compound & symmetry & theory & V/N [Å3/atom] \\
\hline
dipotassium sulfite & #164 & DFT-r2SCAN & 17.7 \\